compound & space group & system & functional & remark & result \\
\hline
orthorhombic LiAgSe & Cmme, orthorhombic & - & rSCAN & doubtful & conduction-band effective mass 0.32 m_0 \\
tetragonal Si$_4$C$_3$Ge & I$\bar{4}$2m, tetragonal & - & GGA-PBEsol & - & average volume per atom 12 A^3/atom \\
hexagonal Ni$_3$Pb & P6$_3$/mmc, hexagonal & - & HSE06 hybrid DFT & - & lowest q = 0 optical phonon frequency ν$_{opt}$ (minus sign if imaginary) 79.39 cm⁻¹ \\
tetragonal ZrZnSn$_2$ & P4/mmm, tetragonal & P = 1.5 GPa & MS-PBEl & - & average volume per atom 21 A^3/atom \\